Computed values

crystal  symmetry  method  result
MgRh$_{2}$Al$_{10}$  Cmcm  r²SCAN  mean Bader basin volume (Mg) 6.7 Å³; mean Bader basin volume (Rh) 36.6 Å³; mean Bader basin volume (Al) 12.6 Å³
CaPd$_{3}$Ge$_{2}$  C2/m  r²SCAN  mean Bader basin volume (Ca) 13.5 Å³; mean Bader basin volume (Pd) 19.3 Å³; mean Bader basin volume (Ge) 17.5 Å³